[HSE06] wurtzite AlN, substitutional ruthenium on the aluminum site, charge -1, spin 1, about C3v symmetry, nucleus: Al with 4 N at 1.88 to 1.90 Å, 5.41 Å from the atom with the most spin, mean of 3 alike (remark: the ground state is unsure; the isotropic part lacks core polarization): principal ²⁷Al hyperfine coupling of smallest magnitude = 0.78 MHz, intermediate-magnitude principal value of the ²⁷Al hyperfine tensor = 0.78 MHz, largest-magnitude principal value of the ²⁷Al hyperfine tensor = 1.24 MHz